DFT results

| Compound | Space group | Case | Functional | Remark | Result |
|---|---|---|---|---|---|
| NiAl (nickel monoaluminide) | Pm-3m, cubic | V dissolved, chemical potentials bounded by the elemental phases or spontaneous vacancy formation, competing compounds not considered | r2SCAN | this method missed its lab check | equilibrium activation energy of diffusion by Al vacancies, from its most stable site (Ni-rich) 2.99 eV; equilibrium activation energy of diffusion by Al vacancies, from its most stable site (Al-rich) 4.70 eV |
| (OH + H)/Si0.5Ge0.5(100) (Si–OH and Ge–H on each dimer, alternate sides of the row) | - | surface Si atom (bonded to O, Si and Ge, and to O of the adsorbate; 1.4 Å below the adsorbate-free surface's top heavy atom) beside reacted hexafluoroacetylacetone (enol) (inserted into a surface Ge-Si bond), surface coverage 0.82 nm⁻² | HSE06 ΔSCF on r2SCAN+rVV10 geometries | its lab check passed, but had no case like this; one random arrangement of the alloy; other products may be lower | core-level Si 2p3/2 binding energy (from the vacuum level of the adsorbate-free surface, calibrated to one measured line) 105.50 eV; core-level Si 2p3/2 binding-energy shift (relative to the substrate's own line) 1.77 eV |
| substitutionally Mo-doped Σ5 (210)[001] symmetric tilt GB in fcc Cu | - | GB area per Mo atom 0.14 nm², pulled perpendicular to the GB at 0 K with Poisson contraction suppressed, GBs spaced 12 Å apart in a 30-site bicrystal of minimum transverse size 3.6 Å | r2SCAN | not checked against measurements | change in the ideal tensile strength from the clean boundary's 10.1 % |
| MoN (molybdenum mononitride) | Pnma, orthorhombic | Os_Mo | r2SCAN | not checked against measurements; the perfect host can distort, which makes this less sure | solution energy (against bulk Os and bulk Mo) 2.57 eV |
| germanium-I | - | S_Ge, at the measured lattice, charge +1, Td symmetry, atom: the defect's S, with 4 Ge as neighbours | PBEsol | the cell may be too small | single-atom (Einstein) wavenumber (stiffest axis, with all other atoms held, 64-site cell, one k-point) 198 cm-1 |
| wurtzite gallium nitride | P63mc, hexagonal | Au_i, charge +1, atom: Au with 2 N at 1.97 to 2.04 Å and 4 Ga at 2.26 to 2.73 Å, part of the defect | r2SCAN ΔSCF | such values missed their lab check, which had only other elements; the frozen core may make Au's shifts too large | core-level Au 4f binding-energy shift (relative to Au on Ga's site at charge -2) 3.85 eV; initial-state part of the Au 4f shift (relative to Au on Ga's site at charge -2) 3.88 eV; final-state (screening) part of the Au 4f shift (relative to Au on Ga's site at charge -2) -0.03 eV |
| rutile titanium dioxide | - | Cr_Ti, net magnetization 0 μB (q = +2), 1 μB (q = +1) | HSE06 | a lower electronic state was found; depends on the cell's size; the host also self-traps holes; such energies were too low in their lab check | vertical photoionization energy (hole release from charge +2) 1.60 eV |
| hydroxylated monoclinic ZrO2 (-111) facet with 4.5 μ-OH groups per nm² | - | C atom (bonded to 2 H, N and C; one of 3 alike) of intact adsorbed NEt3, surface coverage 0.75 nm⁻² | HSE06 ΔSCF on r2SCAN+rVV10 geometries | not checked against measurements | core-level C 1s binding-energy shift (relative to C bonded to 2 H, N and C in gaseous NEt3) -0.66 eV |